First-principles data

Calculations on a germanium vacancy close to the interface between SiO2 and Si0.75Ge0.25(110) strained to the Si lattice constant (interface 1, 2.8 Å into Si0.75Ge0.25, 4×Si coordination) with HSE06 (remark: one site in one model; a metastable level; the defect moves or rebonds away from this site; a nearby site is lower; a lower state of another sort isn't counted; its rebonding leaves an atom further out short of a bond; not converged with the cell's size; this method missed its lab check) yield an ε(-2/-3) − E_VBM, Si0.75Ge0.25 of 0.65 eV, an E_c − E(-2/-3), Si0.75Ge0.25 of 0.25 eV, a (-2/-3) charge transition level above the a-SiO2 VBM of 4.47 eV and an E_CBM(a-SiO2) − ε(-2/-3) of 3.01 eV.